Task: estimate the r2SCAN result for ZnMg3Li(001) surface [Cmcm].
Answer: surface energy 0.79 J/m^2

Q: What does r2SCAN give for Ba2OTe(110) surface [P4/nmm]?
A: The surface energy is 0.26 J/m^2.

Q: What does r2SCAN give for the (010) surface of Sc3As2S [Immm]?
A: The surface energy is 0.70 J/m^2.

Task: estimate the r2SCAN result for Ni5CaSi2(110) surface [Immm] (NSP calculation).
Answer: surface energy 1.67 J/m^2

Task: estimate the r2SCAN result for the (10-11) surface of Ta2V3Ge [P63/mmc].
Answer: surface energy 2.67 J/m^2

Task: estimate the r2SCAN result for Ni3Hf3Sb4(310) surface [I-43d] (NSP calculation) (remark: may be polar).
Answer: surface energy 1.42 J/m^2

Q: What does r2SCAN give for the (101) surface of Lu2CoGa8 [P4/mmm] (no spin)?
A: The surface energy is 1.26 J/m^2.

Q: What does r2SCAN+rVV10 give for RhMg2Ge(0001) surface [P6_3/mmc]?
A: The surface energy is 1.00 J/m^2.

Q: What does r2SCAN+rVV10 give for BiSn2Ga(01-12) surface [R3m]?
A: The surface energy is 0.64 J/m^2.

Q: What does r2SCAN give for the (10-11) surface of SmMn6Sn4Ge2 [P6/mmm]?
A: The surface energy is 0.97 J/m^2.

Q: What does r2SCAN give for the (0001) surface of Nb2SnC MAX phase [P63/mmc]?
A: The surface energy is 1.65 J/m^2.

Q: What does r2SCAN+rVV10 give for Al2Ca4Si2O11(110) surface [C2]?
A: The surface energy is 1.61 J/m^2.

Q: What does r2SCAN give for Re2Ho2C3(31-1) surface [C2/m]?
A: The surface energy is 1.47 J/m^2.

Task: estimate the r2SCAN result for the (310) surface of ZrMo7 [Im-3m].
Answer: surface energy 3.04 J/m^2

Task: estimate the r2SCAN+rVV10 result for Ag2S3(010) surface [Fdd2].
Answer: surface energy 0.33 J/m^2

Task: estimate the r2SCAN+rVV10 result for the (11-22) surface of SrGe2 [P-3m1].
Answer: surface energy 0.76 J/m^2

Q: What does r2SCAN give for the (100) surface of ruarsite (RuAsS) [P21/c]?
A: The surface energy is 1.27 J/m^2.

Q: What does r2SCAN give for SnO5S(010) surface [Pnma]?
A: The surface energy is 0.54 J/m^2.

Task: estimate the r2SCAN result for Lu6Te2S(10-1) surface [P2_1/c].
Answer: surface energy 1.05 J/m^2

Q: What does r2SCAN give for Zn2SiTe4(110) surface [I-4]?
A: The surface energy is 0.54 J/m^2.

Q: What does r2SCAN give for ZnPt3Hf2(10-10) surface [P-3m1]?
A: The surface energy is 1.58 J/m^2.

Task: estimate the r2SCAN+rVV10 result for H6O2TiF6(0001) surface [P321].
Answer: surface energy 0.09 J/m^2

Q: What does r2SCAN give for Sc3Sb2Se(103) surface [Immm]?
A: The surface energy is 0.52 J/m^2.

Q: What does r2SCAN give for the (100) surface of HgSc2O4 [Fd-3m]?
A: The surface energy is 0.94 J/m^2.

Task: estimate the r2SCAN result for Co3Fe4Ge(11-20) surface [R-3m] (remark: perhaps lowered by a distortion).
Answer: surface energy 1.95 J/m^2

Q: What does r2SCAN+rVV10 give for a (20-3)-oriented surface of paralaurionite (lead hydroxide chloride)?
A: The surface energy is 0.33 J/m^2.

Task: estimate the r2SCAN result for the (203) surface of Mo5Mn [P4/mmm].
Answer: surface energy 3.04 J/m^2

Task: estimate the r2SCAN+rVV10 result for the (20-3) surface of TeSe4I [C2/m] (remark: perhaps lowered by a distortion).
Answer: surface energy 0.19 J/m^2

Task: estimate the r2SCAN result for GaLa2N3(11-1) surface [C2/c].
Answer: surface energy 1.20 J/m^2

Task: estimate the r2SCAN+rVV10 result for Sn2Ba3(101) surface [P4/mbm].
Answer: surface energy 0.61 J/m^2

Task: estimate the r2SCAN result for Tl2Se5(100) surface [C2/m].
Answer: surface energy 0.14 J/m^2

Task: estimate the r2SCAN result for GaCa2SbN4(110) surface [Pmn2_1].
Answer: surface energy 0.81 J/m^2